{"compound": "MgCoS2", "space_group": "I-42d", "system": "neutral S vacancy", "method": "r2SCAN with the RPA's correction", "V_S formation energy (RPA-corrected) [eV]": 4.38}